Simulation summary

crystal	case	theory	remark	electric quadrupole coupling constant C_Q of the O-17 nucleus [MHz]
InGaZnO4 (amorphous, low density, 4.75 g/cm³)	O atom (bonded to 2 In and 1 Zn; 3.05 Å from the defect) at interstitial H (charge +1; as a hydroxyl; nearest metals Zn at 2.3 Å, Zn at 2.4 Å, In at 2.6 Å, Zn at 2.7 Å and Ga at 2.9 Å)	LAK on r²SCAN geometries	such values missed their lab check; a learned potential made the glass	4.69